Computed values

At the r²SCAN level, interstitial C in β-Si3N4 (P63/m) (charge -2, C1 symmetry, atom: the defect's C, with 1 N and 3 Si as neighbours) shows a single-atom (Einstein) wavenumber (stiffest axis, with all other atoms held) of 935 cm-1, a single-atom (Einstein) wavenumber (middle axis, with all other atoms held) of 893 cm-1 and a single-atom (Einstein) wavenumber (softest axis, with all other atoms held) of 681 cm-1.